Relaxed structures from a DFT study of Au on Si's site next to interstitial Fe in Si (Fd-3m)

They can include metastable forms and reference structures, such as a clean host or a free molecule. Learned potentials proposed many of the starting structures, and made any amorphous part.

A periodic cell (AuFeSi255, charge +1, net moment 4 μB), relaxed in r2SCAN:
257
Lattice="-10.8885 10.8885 10.8885 10.8885 -10.8885 10.8885 10.8885 10.8885 -10.8885" pbc="T T T"
Si 10.883 8.17 -8.163
Si 8.169 10.888 -8.169
Si 10.881 5.448 -5.437
Si 5.444 5.454 -5.435
Si 8.166 8.168 -5.447
Si 13.609 8.164 -5.442
Si 4.085 4.089 -4.079
Si 9.521 4.087 -4.075
Si 14.968 4.08 -4.073
Si 6.808 6.82 -4.074
Si 12.249 6.804 -4.08
Si 9.535 9.524 -4.094
Si 6.813 12.241 -4.095
Si 5.424 13.617 -2.779
Si 5.446 2.727 -2.718
Si 10.876 2.726 -2.709
Si 16.332 2.719 -2.716
Si 13.608 5.446 -2.716
Si 2.725 5.452 -2.718
Si 8.165 5.457 -2.713
Si 5.447 8.189 -2.705
Si 10.888 8.171 -2.719
Si 8.179 10.891 -2.736
Si 3.968 12.242 -1.476
Si 9.519 1.361 -1.353
Si 14.966 1.362 -1.357
Si 1.364 4.089 -1.358
Si 6.804 4.091 -1.358
Si 12.241 4.089 -1.356
Si 4.088 6.818 -1.355
Si 9.516 6.829 -1.352
Si 4.071 17.692 -1.372
Si 4.095 1.365 -1.348
Si 6.804 9.588 -1.342
Si 5.385 10.997 -0.062
Fe 5.361 13.59 -0.086
Si 8.186 13.58 -0.068
Si 0.003 0.001 0.002
Si 5.45 0 0.007
Si 10.883 -0.003 0.001
Si 16.329 0 0
Si 2.725 2.727 0.002
Si 8.162 2.728 0.003
Si 13.604 2.724 0.001
Si 0.009 5.455 0
Si 5.448 5.455 0.004
Si 10.881 5.457 0.003
Si 2.74 8.19 0.004
Si 8.162 8.204 0.02
Si 2.666 13.617 -0.019
Si 4.087 -1.364 1.362
Si 1.365 1.362 1.361
Si 6.806 1.364 1.363
Si 12.243 1.361 1.36
Si 17.697 1.36 1.358
Si -1.354 4.089 1.36
Si 4.085 4.091 1.361
Si 9.522 4.092 1.36
Si 14.975 4.077 1.358
Si 1.371 6.821 1.364
Si 6.805 6.822 1.362
Si 12.264 6.795 1.362
Si 9.559 9.519 1.391
Si 4.103 9.59 1.36
Si 1.35 12.241 1.37
Si 4.04 14.991 1.377
Si 1.349 17.7 1.352
Au 6.903 12.19 1.46
Si 2.726 0 2.72
Si 8.16 -0.004 2.717
Si 13.604 -0.003 2.717
Si 0.005 2.726 2.719
Si 5.446 2.728 2.719
Si 10.881 2.725 2.716
Si 16.335 2.718 2.717
Si 13.619 5.436 2.719
Si 2.73 5.457 2.722
Si 8.165 5.455 2.722
Si 10.916 8.149 2.73
Si -0.003 8.169 2.723
Si 5.463 8.204 2.718
Si -2.726 10.889 2.725
Si 2.709 10.892 2.736
Si -0.012 13.61 2.724
Si 5.378 13.581 2.746
Si 8.267 10.849 2.825
Si 2.682 16.358 2.755
Si 4.094 -4.088 4.091
Si 1.366 -1.364 4.079
Si 6.806 -1.366 4.082
Si 12.243 -1.366 4.077
Si 17.696 -1.362 4.077
Si -1.356 1.36 4.077
Si 4.09 1.361 4.076
Si 9.514 1.365 4.071
Si 14.968 1.359 4.074
Si 1.369 4.087 4.078
Si 6.803 4.092 4.079
Si 12.243 4.086 4.074
Si -1.363 6.804 4.081
Si 4.091 6.829 4.073
Si 9.53 6.808 4.086
Si 1.351 9.525 4.091
Si 6.834 9.518 4.117
Si -1.368 12.248 4.089
Si 4.049 12.243 4.118
Si 6.796 14.936 4.069
Si -4.085 14.977 4.09
Si 1.348 14.957 4.097
Si -1.364 17.692 4.082
Si 8.163 -2.734 5.439
Si 13.604 -2.73 5.435
Si 0.006 0.001 5.438
Si 5.444 -0.003 5.44
Si 10.865 -0.007 5.422
Si 16.331 0.001 5.432
Si -2.721 2.722 5.433
Si 2.734 2.726 5.433
Si 8.159 2.725 5.438
Si 13.602 2.721 5.426
Si 0.006 5.448 5.437
Si 10.885 5.443 5.442
Si 5.446 5.457 5.438
Si -2.72 8.17 5.439
Si 2.724 8.171 5.445
Si -5.443 10.89 5.448
Si 5.451 10.886 5.45
Si 8.17 13.594 5.446
Si 5.444 16.314 5.446
Si 8.173 8.148 5.473
Si -0.007 10.889 5.451
Si -2.726 13.615 5.45
Si 2.7 13.61 5.477
Si 6.807 -4.092 6.804
Si 12.248 -4.087 6.805
Si 4.087 -1.365 6.803
Si 9.521 -1.365 6.8
Si 14.981 -1.372 6.788
Si 1.381 1.356 6.787
Si 6.803 1.361 6.8
Si 12.212 1.373 6.769
Si -1.348 4.069 6.792
Si 4.087 4.089 6.798
Si 9.517 4.086 6.8
Si 14.949 4.101 6.781
Si -4.093 6.812 6.793
Si 1.363 6.804 6.806
Si 6.805 6.795 6.822
Si 12.241 6.814 6.798
Si -6.802 9.528 6.81
Si -1.366 9.525 6.811
Si 4.083 9.53 6.809
Si 9.534 9.526 6.817
Si 1.342 12.245 6.827
Si 6.805 12.248 6.814
Si -4.085 12.251 6.81
Si 13.531 -0.051 8.087
Si 0.031 2.722 8.145
Si -2.69 5.47 8.126
Si 10.893 -8.165 8.17
Si 8.167 -5.45 8.168
Si 5.444 -2.728 8.163
Si 10.879 -2.73 8.161
Si 2.727 -0.003 8.164
Si 8.16 -0.003 8.161
Si 5.444 2.724 8.161
Si 10.87 2.721 8.159
Si 2.727 5.446 8.165
Si 8.163 5.435 8.176
Si 13.598 5.452 8.155
Si -5.442 8.166 8.169
Si 0.001 8.164 8.165
Si 5.444 8.167 8.169
Si 10.889 8.166 8.176
Si -8.146 10.888 8.188
Si -2.725 10.888 8.171
Si 2.718 10.886 8.172
Si 8.169 10.889 8.172
Si 9.531 -9.526 9.53
Si 6.805 -6.806 9.53
Si 4.083 -4.083 9.529
Si 9.524 -4.086 9.53
Si 1.364 -1.359 9.528
Si 6.803 -1.363 9.525
Si 12.232 -1.371 9.537
Si -1.329 1.354 9.493
Si 4.086 1.362 9.522
Si 9.517 1.359 9.525
Si -4.069 4.104 9.483
Si 1.37 4.079 9.525
Si 6.801 4.077 9.532
Si 12.225 4.101 9.506
Si -1.355 6.8 9.539
Si 4.084 6.805 9.529
Si 9.52 6.807 9.528
Si -9.524 9.528 9.531
Si -4.083 9.525 9.532
Si 1.357 9.524 9.533
Si 6.803 9.53 9.529
Si 8.171 -8.164 10.888
Si 5.444 -5.445 10.889
Si 2.724 -2.721 10.889
Si 8.164 -2.722 10.887
Si 0.004 -0.002 10.896
Si 5.443 0 10.886
Si 10.876 0.001 10.888
Si 2.727 2.719 10.888
Si 8.16 2.717 10.892
Si -0.001 5.424 10.89
Si 5.443 5.443 10.89
Si 10.873 5.446 10.89
Si -5.45 5.46 10.884
Si -8.165 8.166 10.891
Si -2.725 8.16 10.89
Si 2.717 8.16 10.889
Si 8.162 8.168 10.89
Si 6.804 -4.083 12.248
Si 4.083 -1.359 12.249
Si 1.367 1.359 12.25
Si -1.379 4.046 12.241
Si 4.085 4.082 12.25
Si 6.803 6.805 12.249
Si 4.079 9.525 12.249
Si 9.527 9.528 12.246
Si 9.521 -1.362 12.252
Si 6.801 1.36 12.254
Si 9.519 4.081 12.251
Si -4.074 6.791 12.259
Si 1.358 6.795 12.252
Si -1.364 9.522 12.251
Si 8.167 -5.443 13.606
Si 5.445 -2.72 13.607
Si 2.726 0 13.615
Si 0 2.705 13.615
Si 5.443 2.725 13.616
Si -2.726 5.414 13.608
Si 2.722 5.438 13.612
Si 8.161 5.445 13.612
Si -5.444 8.16 13.609
Si -0.007 8.154 13.608
Si 5.442 8.166 13.608
Si 6.806 -6.807 14.964
Si 4.083 -4.081 14.965
Si 1.372 -1.362 14.979
Si 6.8 -1.36 14.972
Si -1.301 1.344 15.034
Si 4.084 1.363 14.976
Si 1.36 4.078 14.97
Si -1.366 6.789 14.968
Si 4.084 6.802 14.969
Si 5.445 -5.442 16.318
Si 2.73 -2.722 16.335
Si 2.725 2.724 16.338
Si -0.002 5.436 16.332
Si 0.047 -0.007 16.381
Si 1.391 1.364 17.725
Si -1.364 4.078 17.695

A periodic cell (AuFeSi255, charge +1, net moment 4 μB), relaxed in HSE06:
257
Lattice="-10.8781 10.8781 10.8781 10.8781 -10.8781 10.8781 10.8781 10.8781 -10.8781" pbc="T T T"
Si 10.871 8.163 -8.155
Si 8.161 10.878 -8.162
Si 10.87 5.443 -5.431
Si 5.439 5.45 -5.429
Si 8.158 8.16 -5.442
Si 13.597 8.156 -5.436
Si 4.082 4.086 -4.075
Si 9.512 4.085 -4.07
Si 14.956 4.075 -4.07
Si 6.801 6.816 -4.068
Si 12.237 6.798 -4.075
Si 9.526 9.515 -4.09
Si 6.807 12.228 -4.096
Si 5.415 13.602 -2.787
Si 5.441 2.725 -2.715
Si 10.868 2.724 -2.709
Si 16.317 2.715 -2.713
Si 2.723 5.447 -2.715
Si 13.596 5.44 -2.714
Si 8.158 5.453 -2.709
Si 5.442 8.185 -2.7
Si 10.878 8.163 -2.716
Si 8.17 10.881 -2.735
Si 3.938 12.226 -1.501
Si 9.512 1.36 -1.353
Si 14.952 1.36 -1.356
Si 1.364 4.086 -1.356
Si 6.798 4.088 -1.357
Si 12.23 4.086 -1.356
Si 4.085 6.812 -1.354
Si 4.064 17.683 -1.374
Si 4.095 1.365 -1.344
Si 9.506 6.825 -1.349
Si 6.8 9.583 -1.339
Si 5.356 10.991 -0.085
Fe 5.382 13.559 -0.06
Si 8.175 13.571 -0.068
Si 0.003 0.003 0.003
Si 5.447 0 0.008
Si 10.874 -0.002 0
Si 16.314 0 0
Si 2.724 2.725 0.003
Si 8.155 2.726 0.002
Si 13.591 2.722 0
Si 0.01 5.451 0.001
Si 5.443 5.451 0.004
Si 10.871 5.453 0.002
Si 2.74 8.185 0.003
Si 8.155 8.199 0.024
Si 2.652 13.602 -0.023
Si 4.083 -1.361 1.362
Si 1.364 1.362 1.359
Si 6.799 1.363 1.361
Si 12.232 1.36 1.358
Si 17.681 1.358 1.356
Si -1.352 4.085 1.358
Si 4.082 4.088 1.359
Si 9.513 4.089 1.357
Si 14.963 4.072 1.356
Si 1.371 6.816 1.362
Si 6.8 6.816 1.361
Si 12.257 6.785 1.361
Si 9.559 9.503 1.396
Si 4.101 9.583 1.362
Si 1.343 12.228 1.369
Si 4.024 14.99 1.374
Si 1.345 17.685 1.351
Au 6.917 12.133 1.478
Si 2.723 0.001 2.718
Si 8.151 -0.004 2.713
Si 13.59 -0.004 2.713
Si 0.006 2.725 2.717
Si 5.44 2.726 2.717
Si 10.87 2.722 2.711
Si 16.32 2.714 2.714
Si 13.609 5.428 2.717
Si 2.73 5.454 2.719
Si 8.158 5.451 2.72
Si 10.913 8.135 2.73
Si -0.003 8.161 2.72
Si 5.463 8.199 2.717
Si -2.723 10.878 2.722
Si 2.704 10.882 2.732
Si -0.014 13.597 2.723
Si 5.372 13.571 2.739
Si 2.673 16.347 2.759
Si 8.292 10.825 2.854
Si 4.091 -4.084 4.088
Si 1.365 -1.362 4.075
Si 6.799 -1.364 4.079
Si 12.231 -1.365 4.072
Si 17.679 -1.362 4.072
Si -1.353 1.358 4.072
Si 4.085 1.361 4.073
Si 9.502 1.364 4.063
Si 14.954 1.357 4.068
Si 1.369 4.085 4.073
Si 6.796 4.089 4.075
Si 12.231 4.081 4.069
Si -1.361 6.797 4.077
Si 4.089 6.825 4.068
Si 9.523 6.8 4.084
Si 1.349 9.515 4.087
Si 6.835 9.502 4.121
Si -1.368 12.237 4.087
Si 4.049 12.225 4.11
Si 1.344 14.942 4.096
Si 6.796 14.917 4.062
Si -4.081 14.963 4.087
Si -1.362 17.675 4.078
Si 8.155 -2.732 5.434
Si 13.591 -2.73 5.428
Si 0.006 0 5.433
Si 5.439 -0.002 5.436
Si 10.849 -0.008 5.41
Si 16.315 0 5.425
Si -2.717 2.719 5.425
Si 2.73 2.724 5.43
Si 8.15 2.722 5.432
Si 13.587 2.717 5.419
Si 0.008 5.443 5.431
Si 10.876 5.435 5.438
Si 5.44 5.453 5.433
Si -2.716 8.163 5.433
Si 2.722 8.164 5.44
Si -5.437 10.881 5.443
Si -0.006 10.879 5.446
Si 5.451 10.873 5.445
Si -2.723 13.603 5.446
Si 8.167 13.579 5.443
Si 5.441 16.294 5.437
Si 8.168 8.135 5.475
Si 2.702 13.597 5.468
Si 6.801 -4.092 6.795
Si 12.236 -4.083 6.798
Si 4.083 -1.363 6.797
Si 9.511 -1.365 6.793
Si 14.965 -1.373 6.779
Si 1.378 1.355 6.784
Si 6.796 1.36 6.794
Si 12.192 1.371 6.753
Si -1.344 4.063 6.784
Si 4.083 4.086 6.791
Si 9.507 4.081 6.793
Si 14.932 4.1 6.769
Si -4.088 6.807 6.784
Si 1.363 6.798 6.799
Si 6.799 6.785 6.819
Si 12.23 6.807 6.791
Si -6.794 9.52 6.803
Si -1.364 9.516 6.805
Si 4.08 9.521 6.802
Si 9.528 9.516 6.814
Si -4.08 12.24 6.804
Si 1.344 12.233 6.818
Si 6.8 12.236 6.808
Si 13.502 -0.059 8.063
Si 0.028 2.719 8.142
Si 10.857 2.717 8.149
Si 13.585 5.447 8.147
Si -2.68 5.47 8.112
Si 10.884 -8.157 8.164
Si 8.159 -5.445 8.16
Si 5.439 -2.727 8.154
Si 10.867 -2.729 8.153
Si 2.724 -0.003 8.157
Si 8.152 -0.004 8.152
Si 5.439 2.722 8.153
Si 2.724 5.44 8.157
Si 8.155 5.428 8.171
Si -5.435 8.161 8.16
Si 0.002 8.156 8.158
Si 5.439 8.159 8.162
Si 10.88 8.157 8.17
Si -8.133 10.878 8.185
Si -2.721 10.879 8.162
Si 2.717 10.875 8.164
Si 8.163 10.878 8.165
Si 9.523 -9.516 9.521
Si 6.799 -6.801 9.521
Si 4.08 -4.079 9.519
Si 9.514 -4.083 9.521
Si 1.362 -1.357 9.52
Si 6.797 -1.363 9.514
Si 12.217 -1.373 9.527
Si -1.331 1.347 9.489
Si 4.082 1.36 9.513
Si 9.507 1.357 9.515
Si -4.066 4.114 9.462
Si 1.368 4.075 9.517
Si 6.795 4.072 9.525
Si 12.208 4.1 9.494
Si -1.352 6.794 9.531
Si 4.079 6.799 9.52
Si 9.511 6.801 9.52
Si -9.514 9.52 9.524
Si -4.078 9.518 9.523
Si 1.357 9.515 9.523
Si 6.797 9.521 9.52
Si 8.164 -8.155 10.878
Si 5.44 -5.44 10.878
Si 2.722 -2.719 10.879
Si 8.156 -2.72 10.876
Si 0.004 -0.005 10.89
Si 5.439 0 10.875
Si 10.863 0 10.876
Si 2.725 2.715 10.879
Si 8.152 2.714 10.882
Si -0.003 5.415 10.881
Si 5.438 5.438 10.879
Si 10.861 5.441 10.881
Si -5.445 5.471 10.873
Si -8.158 8.161 10.883
Si -2.72 8.155 10.879
Si 2.714 8.15 10.879
Si 8.154 8.161 10.88
Si 6.798 -4.079 12.236
Si 4.08 -1.357 12.236
Si 9.511 -1.362 12.241
Si 1.368 1.358 12.24
Si 6.795 1.358 12.243
Si -1.379 4.038 12.236
Si 4.081 4.077 12.238
Si 9.508 4.077 12.24
Si -4.068 6.792 12.25
Si 1.355 6.786 12.24
Si 6.797 6.799 12.238
Si -1.361 9.514 12.239
Si 4.075 9.515 12.236
Si 9.518 9.52 12.234
Si 8.16 -5.438 13.593
Si 5.44 -2.717 13.594
Si 2.725 -0.001 13.603
Si 0.003 2.7 13.607
Si 5.439 2.723 13.604
Si -2.723 5.411 13.595
Si 2.72 5.433 13.599
Si 8.153 5.44 13.6
Si -0.006 8.146 13.595
Si -5.439 8.155 13.598
Si 5.436 8.158 13.595
Si 6.8 -6.801 14.948
Si 4.08 -4.077 14.95
Si 1.374 -1.362 14.967
Si 6.795 -1.358 14.957
Si -1.28 1.342 15.038
Si 4.081 1.362 14.962
Si 1.36 4.075 14.956
Si -1.364 6.783 14.954
Si 4.081 6.795 14.953
Si 5.441 -5.437 16.301
Si 2.731 -2.721 16.32
Si 2.724 2.722 16.324
Si -0.001 5.431 16.317
Si 0.06 -0.009 16.378
Si 1.398 1.363 17.716
Si -1.361 4.075 17.679

A periodic cell (AuFeSi255, charge +1, net moment 2 μB), relaxed in HSE06:
257
Lattice="-10.8781 10.8781 10.8781 10.8781 -10.8781 10.8781 10.8781 10.8781 -10.8781" pbc="T T T"
Si 10.863 8.159 -8.158
Si 9.51 6.796 -6.795
Si 6.796 9.526 -6.791
Si 12.213 9.503 -6.78
Si 9.512 12.24 -6.796
Si 5.441 5.443 -5.438
Si 10.873 5.439 -5.435
Si 8.156 8.163 -5.435
Si 5.439 10.89 -5.426
Si 10.865 10.883 -5.427
Si 4.083 4.085 -4.077
Si 9.515 4.079 -4.075
Si 6.799 6.801 -4.076
Si 12.237 6.794 -4.08
Si 4.083 9.522 -4.075
Si 9.51 9.521 -4.07
Si 6.8 12.255 -4.061
Si 4.088 14.949 -4.084
Si 5.444 2.731 -2.722
Si 2.741 5.441 -2.697
Si 8.159 5.442 -2.718
Si 13.6 5.435 -2.724
Si 5.442 8.162 -2.715
Si 10.879 8.16 -2.721
Si 2.722 10.881 -2.716
Si 8.157 10.886 -2.708
Si 5.441 13.621 -2.688
Si 3.977 17.66 -1.481
Si 4.067 1.376 -1.377
Si 9.522 1.358 -1.352
Si 14.958 1.363 -1.362
Si 20.387 1.363 -1.36
Si 1.361 4.084 -1.356
Si 6.801 4.084 -1.356
Si 12.239 4.078 -1.361
Si 9.52 6.8 -1.359
Si 14.955 6.797 -1.363
Si 6.798 9.522 -1.355
Si 4.082 12.241 -1.352
Si 4.092 6.803 -1.346
Si 5.431 0.046 0.001
Si 16.316 0.002 0
Si 21.737 0.005 0.003
Si 2.719 2.728 0.004
Si 8.163 2.724 -0.001
Si 13.598 2.718 -0.001
Si -0.001 5.443 0.001
Si 5.446 5.442 0.008
Si 10.88 5.439 -0.002
Si 2.719 8.161 0.001
Si 8.161 8.161 0
Si 0.001 10.879 -0.002
Si 5.441 10.881 0.007
Si 2.723 13.599 0.005
Si 5.352 16.382 -0.025
Si 2.659 19.053 -0.016
Si 1.323 1.392 1.349
Si 9.523 -1.371 1.372
Si 14.959 -1.358 1.36
Si 20.385 -1.359 1.362
Si 3.977 -1.238 1.377
Si 6.813 1.367 1.371
Si 12.241 1.358 1.362
Si 17.674 1.362 1.359
Si 4.08 4.084 1.363
Si 9.522 4.081 1.361
Si 14.957 4.079 1.359
Si 1.36 6.801 1.36
Si 6.801 6.803 1.362
Si 12.238 6.799 1.358
Si -1.358 9.518 1.359
Si 4.077 9.521 1.362
Si 9.52 9.522 1.359
Si 1.359 12.239 1.365
Si 6.801 12.242 1.363
Si 4.076 14.978 1.372
Si 1.347 17.669 1.368
Si 16.317 -2.715 2.724
Si 8.166 -0.005 2.717
Si 13.599 -0.002 2.722
Si 19.03 0.004 2.723
Si -0.021 2.739 2.726
Si 5.438 2.723 2.719
Si 10.879 2.716 2.718
Si 16.315 2.721 2.72
Si -2.723 5.444 2.721
Si 2.718 5.442 2.721
Si 8.155 5.438 2.715
Si 13.596 5.437 2.717
Si 0.002 8.161 2.72
Si 5.438 8.161 2.72
Si 10.877 8.158 2.716
Si -2.719 10.876 2.717
Si 2.722 10.883 2.723
Si 8.162 10.88 2.722
Si -0.006 13.594 2.72
Si 5.459 13.616 2.722
Si 2.7 16.31 2.727
Si 2.629 0.068 2.774
Si 6.802 -1.401 4.026
Si 9.59 -4.111 4.137
Si 14.96 -4.077 4.082
Si 12.241 -1.363 4.079
Si 4.087 1.365 4.088
Si 9.522 1.357 4.081
Si 14.959 1.359 4.08
Si -4.079 4.078 4.079
Si 1.359 4.082 4.081
Si 6.8 4.08 4.08
Si 12.237 4.078 4.077
Si -1.356 6.798 4.078
Si 4.079 6.8 4.08
Si 9.508 6.802 4.069
Si -4.077 9.515 4.075
Si 1.361 9.52 4.081
Si 6.796 9.523 4.077
Si -1.363 12.234 4.08
Si 4.085 12.251 4.072
Si 1.346 14.95 4.087
Si 4.076 17.665 4.058
Si 2.723 -2.724 5.438
Si 8.163 -2.745 5.419
Si 13.603 -2.718 5.445
Si 5.441 -0.031 5.416
Si 10.879 -0.007 5.438
Si -2.722 2.724 5.445
Si 2.716 2.722 5.445
Si 8.156 2.713 5.435
Si 13.594 2.714 5.437
Si 0.001 5.441 5.443
Si 5.437 5.439 5.438
Si 10.857 5.433 5.42
Si -2.715 8.16 5.435
Si 2.72 8.16 5.44
Si 8.152 8.159 5.435
Si 13.597 8.155 5.43
Si 0.001 10.879 5.441
Si 5.439 10.884 5.437
Si 10.881 10.869 5.441
Si -2.717 13.607 5.43
Si 2.722 13.599 5.438
Si 10.934 -5.451 5.489
Si 8.17 13.563 5.474
Si 9.528 -6.805 6.808
Si 6.801 -4.083 6.794
Si 12.272 -4.078 6.83
Si 4.082 -1.368 6.796
Si 9.511 -1.368 6.785
Si 6.8 1.342 6.782
Si 1.359 1.359 6.803
Si 12.237 1.356 6.8
Si -1.356 4.078 6.802
Si 4.081 4.079 6.799
Si 9.512 4.076 6.797
Si -4.065 6.788 6.791
Si 1.363 6.797 6.801
Si 6.796 6.799 6.797
Si 12.202 6.81 6.767
Si -1.356 9.511 6.801
Si 4.08 9.521 6.796
Si 9.509 9.518 6.796
Si 1.362 12.237 6.8
Si 6.799 12.218 6.818
Si -4.087 12.256 6.781
Si 4.085 14.965 6.786
Si 5.439 2.707 8.147
Si 13.507 5.385 8.091
Si -5.447 8.158 8.113
Si -2.709 10.914 8.123
Si 10.881 -8.161 8.168
Si 8.162 -5.441 8.157
Si 5.441 -2.726 8.156
Si 10.878 -2.719 8.154
Si 2.722 -0.003 8.156
Si 8.157 -0.011 8.151
Si 0.001 2.721 8.165
Si 10.865 2.707 8.154
Si -2.712 5.442 8.164
Si 2.721 5.437 8.161
Si 8.152 5.436 8.155
Si 0.005 8.157 8.166
Si 5.437 8.159 8.156
Si 10.859 8.156 8.154
Si 2.722 10.878 8.159
Si 8.155 10.865 8.172
Si 0.001 13.596 8.158
Si 5.439 13.6 8.153
Si 6.796 -6.796 9.514
Si 9.519 -4.078 9.515
Si 1.358 -1.358 9.517
Si 6.798 -1.365 9.515
Si 12.236 -1.358 9.517
Si -1.367 1.374 9.527
Si 4.083 1.356 9.515
Si 9.51 1.351 9.516
Si 1.363 4.079 9.522
Si 6.796 4.071 9.511
Si 12.214 4.06 9.534
Si -1.355 6.787 9.53
Si 4.081 6.799 9.517
Si 9.507 6.797 9.518
Si -4.063 9.545 9.493
Si 1.366 9.515 9.522
Si 6.794 9.511 9.526
Si 12.211 9.542 9.495
Si -4.076 4.133 9.56
Si -2.701 8.192 10.845
Si 8.152 -8.154 10.878
Si 5.438 -5.439 10.876
Si 2.719 -2.72 10.875
Si 8.161 -2.72 10.876
Si 0 0.004 10.878
Si 5.442 -0.004 10.875
Si -2.715 2.74 10.904
Si 2.725 2.714 10.877
Si 8.156 2.716 10.874
Si 0.006 5.428 10.896
Si 5.438 5.435 10.874
Si 10.863 5.439 10.878
Si 2.725 8.156 10.881
Si 8.151 8.154 10.883
Si 0.005 10.871 10.88
Fe -5.573 8.076 10.962
Si 9.508 -6.788 12.234
Si 6.801 -4.081 12.234
Si 4.092 -1.373 12.234
Si 1.394 1.328 12.237
Si 6.799 1.357 12.236
Si 4.082 4.077 12.236
Si 9.511 4.075 12.241
Si 1.369 6.796 12.241
Si 6.794 6.796 12.241
Si -1.288 4.022 12.269
Au -3.928 6.666 12.371
Si -5.526 8.185 13.533
Si 5.446 -2.727 13.595
Si 2.741 -0.022 13.596
Si 0.056 2.67 13.61
Si 5.441 2.719 13.594
Si 2.727 5.436 13.601
Si 8.153 5.439 13.598
Si 0.006 8.141 13.609
Si -2.561 5.327 13.71
Si 4.08 -4.082 14.953
Si 1.361 -1.363 14.953
Si -1.35 1.35 14.963
Si 4.083 1.357 14.952
Si -4.039 4.045 14.992
Si 1.378 4.071 14.966
Si 6.795 4.082 14.955
Si 5.438 -5.439 16.314
Si 5.444 0.003 16.306
Si 2.734 2.716 16.32
Si -5.419 5.437 16.299
Si 4.067 -1.343 17.661
Si 1.355 1.367 17.67
Si 2.714 0.01 19.027
